Computed values

Zr3CoGa3 intermetallic (C2/m)
functional: DFT-r2SCAN
log moment slope with log volume: 2.12
hydrostatic bulk modulus: 122 GPa

Ti2NbPt (Ama2)
functional: DFT-r2SCAN
bulk modulus: 182 GPa

Rb3SbSe4 (I-43m)
functional: r2SCAN+rVV10
volume: 34.7 Å³/atom

NaPd3Sn2 intermetallic (P6mm)
functional: DFT-r2SCAN
field gradient Vzz (Na): 1.21 ×10²¹ V/m²
field gradient's asymmetry (Na): 0.00
quadrupole coupling size (Na): 3.04 MHz
highest NQR line (Na): 1.52 MHz
field gradient Vzz (Pd): -4.28 ×10²¹ V/m²
field gradient's asymmetry (Pd): 0.12

CuZn3W4O16 (copper zinc tungsten oxide) (P2)
functional: r2SCAN+U
volume: 11.0 Å³/atom

C13H12N4O (P-1)
functional: r2SCAN+rVV10
electron mass (at 8° from the normal to the ac plane): 1.8 m_e
electron mass (at 2° from [101]): 3.6 m_e
electron mass (at 25° from [10−1]): 42 m_e

La3RuSb (lanthanum ruthenium antimonide) (Pnma)
functional: r2SCAN+rVV10
electrons per atom (filled shells, La 5d): 2.1
band centre from the Fermi level (filled shells, La 5d): -2.07 eV
electrons per atom (filled shells, La 4f): 0.2
band centre from the Fermi level (filled shells, La 4f): -1.85 eV
electrons per atom (filled shells, Ru 4d): 7.3
band centre from the Fermi level (filled shells, Ru 4d): -2.21 eV

NiTiF6 (nickel titanium fluoride) (Fm-3m)
functional: r2SCAN+U
electron density of states mass: 37 m_e
effective density of conduction states at 300 K: 5.6e+21 per cm³
distance to the next conduction band of its spin: 0.00 eV
hole mass: 12 m_e
hole density of states mass: 30 m_e
effective density of valence states at 300 K: 4.1e+21 per cm³

Mn(BF4)2 (C2/m)
functional: DFT-HSE06
sizes of the largest moments within atomic spheres (Mn): 4.31 μB

CuNiS2 (Pmn21)
functional: DFT-r2SCAN
reflectance (450 nm): 47 %
reflectance (550 nm): 55 %
reflectance (633 nm): 61 %
reflectance (650 nm): 60 %

C13H7ClN2O2 (P-1)
functional: r2SCAN+rVV10
electrons per atom (filled shells, N 2p): 3.6
band centre from the valence band top (filled shells, N 2p): -4.64 eV
electrons per atom (filled shells, Cl 3p): 5.1
band centre from the valence band top (filled shells, Cl 3p): -3.16 eV

Ni2Rh6Ga (C2/c)
functional: DFT-r2SCAN
volume: 13.2 Å³/atom